First-principles data

Sc2H2IBr3 (P3m1)
functional: TASK
hole conductivity effective mass (directional harmonic mean): 1.052 m_0

AgAlSe<sub>2</sub> (R-3m, rhombohedral), using the AgAlS<sub>2</sub> cell parameters
functional: DFT (r2SCAN)
remark: without LO-TO splitting
highest Γ-point phonon frequency: 445 1/cm